DFT results

Crystal & Functional & Remark & Site-to-site jump frequency per path along the second-easiest direction at 25 °C [s⁻¹] & Site-to-site jump frequency per path along the second-easiest direction at 100 °C [s⁻¹] & Site-to-site jump frequency per path along the second-easiest direction at 250 °C [s⁻¹] & Site-to-site jump frequency per path along the second-easiest direction at 400 °C [s⁻¹] \\
\hline
single F adatom on clean AlN(10$\bar{1}$0) & transition-state theory on PBEsol with r2SCAN+rVV10's prefactor & the same calculation in r2SCAN+rVV10 missed its lab check on barriers & 5.3e-35 & 2e-25 & 1.7e-14 & 2e-08 \\
single Pd atom adsorbed on W(211) & transition-state theory on r2SCAN+rVV10 with PBEsol's prefactor & this method missed its lab check on barriers; the program warned about an electronic state; the slab's magnetism may be an artefact & 2.8e-06 & 0.010 & 110 & 20000 \\